DFT results

FeB-type TiB | r²SCAN | mass density: 4.60 g/cm³ | energy above the lowest-energy combination of other phases: -24 meV/atom | cohesive energy of the solid: 6.33 eV atom⁻¹ | density of states at the Fermi level: 0.45 per eV per atom [measured: density = 4.56 g/cm³ (orthorhombic, theoretical density), cohesive energy = 279 kcal/mol (298 K)]
CsAu$_{3}$S$_{2}$ (Cmcm) | r2SCAN+rVV10 | mass density: 6.84 g/cm³ | cohesive energy of the solid: 3.53 eV atom⁻¹
Li$_{7}$Zn$_{13}$ (R3), ISPIN = 1 | r²SCAN | mass density: 5.46 g/cm³ | cohesive energy of the solid: 1.64 eV atom⁻¹ | density of states at the Fermi level: 0.164 per eV per atom
LaHBr$_{2}$ (P6$_{3}$/mmc) | r2SCAN+rVV10 | mass density: 4.88 g/cm³ | energy above the lowest-energy combination of other phases: -42 meV/atom | cohesive energy of the solid: 4.22 eV atom⁻¹
SrSn2P2 (P63/mmc) | r²SCAN | mass density: 4.06 g/cm³ | energy above the lowest-energy combination of other phases: 48 meV/atom | cohesive energy of the solid: 3.57 eV atom⁻¹
UPtSi (Cmcm) | r²SCAN | mass density: 12.77 g/cm³ | energy above the lowest-energy combination of other phases: 18 meV/atom | cohesive energy of the solid: 6.19 eV atom⁻¹ | density of states at the Fermi level: 0.80 per eV per atom
Cs$_{2}$CrCl$_{4}$ (Cmce) | r²SCAN | mass density: 3.39 g/cm³ | energy above the lowest-energy combination of other phases: -26 meV/atom | cohesive energy of the solid: 3.40 eV atom⁻¹
Rb$_{2}$TiO$_{3}$ (C2/m), ISPIN = 1 | r2SCAN+U | mass density: 3.63 g/cm³
Sc$_{3}$Ni$_{7}$Si$_{5}$ (Fmm2) | r²SCAN | mass density: 5.59 g/cm³ | energy above the lowest-energy combination of other phases: 83 meV/atom | cohesive energy of the solid: 5.24 eV atom⁻¹ | density of states at the Fermi level: 0.73 per eV per atom
NaClO$_{4}$·H$_{2}$O (C2/c) | r2SCAN+rVV10 | mass density: 2.18 g/cm³ | energy above the lowest-energy combination of other phases: 41 meV/atom | cohesive energy of the solid: 3.20 eV atom⁻¹ [measured: density = 2.02 g/cm³ (given as specific gravity)]
MnIrGe (P-62m) | r²SCAN | mass density: 11.79 g/cm³ | energy above the lowest-energy combination of other phases: 7 meV/atom | cohesive energy of the solid: 5.16 eV atom⁻¹ | density of states at the Fermi level: 0.26 per eV per atom
K2Cu2IrO6 (C2/m) | r²SCAN | mass density: 5.40 g/cm³ | energy above the lowest-energy combination of other phases: 64 meV/atom | cohesive energy of the solid: 4.11 eV atom⁻¹
Co3Ni2Be5 (P4/mmm) | r²SCAN | mass density: 6.59 g/cm³ | energy above the lowest-energy combination of other phases: 5 meV/atom | cohesive energy of the solid: 4.56 eV atom⁻¹ | density of states at the Fermi level: 0.47 per eV per atom
Co2Sc3F15 (Pmm2) | r2SCAN+U | mass density: 2.80 g/cm³ | energy above the lowest-energy combination of other phases: 25 meV/atom
Sr$_{2}$Fe$_{3}$O$_{6}$Cl (Fmm2) | r²SCAN | mass density: 3.57 g/cm³ | energy above the lowest-energy combination of other phases: 26 meV/atom | cohesive energy of the solid: 5.22 eV atom⁻¹
Cs2PdI5Br (#42) | r2SCAN+rVV10 | mass density: 5.14 g/cm³ | energy above the lowest-energy combination of other phases: 18 meV/atom | cohesive energy of the solid: 2.61 eV atom⁻¹